First-principles data

ordered Ga₀.₄Al₀.₆As (I4̄m2) (+1.6% biaxial strain in the (001) plane, other dimensions held) was studied in DFT-PBE, where its lowest optical phonon frequency at Γ (imaginary shown as negative) equals 58.27 cm-1.
YGaN₂ (P6̄m2) was studied in DFT-PBEsol, where its lowest optical phonon frequency at Γ (imaginary shown as negative) equals -283.1 cm-1.
Within DFT-r2SCAN, B2 RuAl (Pm-3m) (+2% biaxial strain in the (111) plane) is found to have a lowest optical phonon frequency at Γ (imaginary shown as negative) of 291.8 cm-1.
Within DFT-PBE, Heusler Ni2MnGe (Fm-3m) is found to have a lowest optical phonon frequency at Γ (imaginary shown as negative) of 131.2 cm-1.
Hf3Zr (Pmm2) (-2.4% biaxial strain in the (010) plane) was studied in DFT-PBEsol, where its lowest optical phonon frequency at Γ (imaginary shown as negative) equals 60.46 cm-1.
ordered AlP₀.₅Sb₀.₅ (P4̄m2) (+2.4% uniaxial strain along [100], other dimensions held) was studied in rev-vdW-DF2, where its lowest optical phonon frequency at Γ (imaginary shown as negative) equals 99.97 cm-1.
2H β-GaSe (-0.8% biaxial strain in the (0001) plane) was studied in PBE+D3(BJ), where its lowest optical phonon frequency at Γ (imaginary shown as negative) equals 19.44 cm-1.
Within DFT-PBE, Pb3SnS2Se2 (Pmmm) is found to have a lowest optical phonon frequency at Γ (imaginary shown as negative) of -82.36 cm-1.